| Crystal | System | Method | Remark | Energy relative to the wurtzite phase [meV per formula unit] |
|---|---|---|---|---|
| zinc blende Al₀.₆₇Sc₀.₃₃N doped with 16.7% Lu on the cation sites | no applied stress, one SQS realization with cell contents Al₂₄Sc₁₆Lu₈N₄₈ | r2SCAN | not checked against measurements | 150.1 |